Calculated properties

gaseous GeMe3Cl (name: chlorotrimethylgermane) was studied in G0W0@ωB97X-D3(BJ)//ωB97X-D3(BJ) (remark: not checked against measurements), where its binding energy of occupied level 6 (counted from the highest, with levels of like energy grouped) equals 22.4 eV, its binding energy of occupied level 7 (counted from the highest, with levels of like energy grouped) equals 23.1 eV and its binding energy of occupied level 8 (counted from the highest, with levels of like energy grouped) equals 24.4 eV.